Simulation summary

formula & space group & system & functional & density of states within about 0.4 eV of the Fermi level [states/eV per atom] \\
\hline
In2TeSe & R-3m & neutral Te vacancy, 28-atom cell & SCAN+rVV10 & 0.328 \\